First-principles data

Compound	Symmetry	Functional	Remark	net spin moment [μB per atom]
AgCuGa$_{2}$Se$_{4}$	No. 82	DFT-HSE06	-	0.00
AlCuS$_{4}$Zn$_{2}$	No. 31	DFT-r2SCAN	-	0.00
GaLaSb$_{2}$	No. 20	DFT-r2SCAN	-	0.00
elpasolite Cl$_{6}$Cs$_{2}$NaY	-	r2SCAN+rVV10	-	0.00
BeRu	No. 63	DFT-r2SCAN	-	0.00
B$_{3}$LiS$_{6}$Sr	No. 9	DFT-r2SCAN	-	0.00
ClLuO	No. 129	optB86b-vdW	-	0.00
Cs$_{2}$PoSSe	No. 44	DFT-r2SCAN	-	0.00
Mo3ZnGa2B3	Cmcm	DFT-r2SCAN	-	0.00
Cl$_{3}$LiRa	No. 140	DFT-r2SCAN	-	0.00
CuHg$_{3}$I$_{3}$Te$_{2}$	No. 1	r2SCAN+rVV10	-	0.00
Ga$_{2}$GeTi	No. 119	DFT-r2SCAN	-	0.00
Lu3CuSiS7	P63	DFT-r2SCAN	-	0.00
Sb$_{2}$Sn$_{2}$Te$_{5}$	No. 166	r2SCAN+rVV10	-	0.00
BaCeKO$_{6}$Pa	No. 216	r2SCAN+rVV10	-	0.00
NbSi	No. 63	DFT-r2SCAN	-	0.00
ε-OTi	-	r2SCAN+rVV10	-	0.00
CuTl$_{2}$	No. 140	DFT-r2SCAN	-	0.00
Ca2PtGe3	P6/mmm	r2SCAN+rVV10	-	0.00
Hg$_{2}$Na$_{3}$Pb$_{2}$Tm	No. 160	DFT-r2SCAN	4f moments left out	0.00
Sr2ZnH6	Fm-3m	r2SCAN+rVV10	-	0.00
CsRb2Au3As2	R-3m	r2SCAN+rVV10	-	0.00
MgAs	Fm-3m	DFT-r2SCAN	-	0.00
BaF$_{4}$Sn	No. 129	DFT-r2SCAN	-	0.00